DFT-PBEsol predicts that Na2PbSnCl6 (R3, #146) (ε_[0001] = -3%, uniaxial) has an E_strained − E_unstrained of 1.011 meV atom⁻¹ and an applied uniaxial stress (σ > 0 for tension) of -0.375 GPa.

DFT-PBEsol gives GaBNP (Pmc2_1, #26) (ε_[100] = -3.6%, uniaxial) an E_strained − E_unstrained of 14.77 meV atom⁻¹ and an applied uniaxial stress (σ > 0 for tension) of -11.24 GPa.